DFT results

Task: estimate the r2SCAN result for the (221) surface of AuAl31 (Pm-3m).
Answer: surface formation energy 1.02 J m-2

Q: What does r2SCAN give for a (0 1 0)-oriented surface of MnP-type IrSi (No. 62)?
A: The surface formation energy is 2.05 J m-2.

Q: What does r2SCAN give for a (0 1 0)-oriented surface of Sr8Mn2FeN8 (No. 12)?
A: The surface formation energy is 0.72 J m-2.

Task: estimate the r2SCAN result for a (0 1 0)-oriented surface of BaAu2SnS4 (No. 20).
Answer: surface formation energy 0.34 J m-2

Q: What does r2SCAN give for a (1 1 0)-oriented surface of HfTi2O6 (No. 12) (remark: perhaps lowered by a distortion)?
A: The surface formation energy is 0.91 J m-2.

Task: estimate the r2SCAN result for a (1 5 0)-oriented surface of LaGe (No. 63).
Answer: surface formation energy 0.95 J m-2

Q: What does r2SCAN+U give for a (1 0 0)-oriented surface of CrGeSbO6 (No. 102)?
A: The surface formation energy is 1.49 J m-2.

Q: What does r2SCAN give for a (0 0 1)-oriented surface of MnCu12Ga3 (No. 123)?
A: The surface formation energy is 1.57 J m-2.

Q: What does RPBE give for a (0 0 1)-oriented surface of In3Te (No. 74)?
A: The surface formation energy is 0.11 J m-2.

Task: estimate the r2SCAN+U+rVV10 result for a (3 1 0)-oriented surface of CuB4O7 (No. 63).
Answer: surface formation energy 1.00 J m-2

Task: estimate the r2SCAN result for a (1 0 0)-oriented surface of Ba24Si7O36(PO4) (No. 119).
Answer: surface formation energy 0.88 J m-2

Task: estimate the r2SCAN result for a (1 1 0)-oriented surface of Ag2CuAsSe4 (No. 82).
Answer: surface formation energy 0.33 J m-2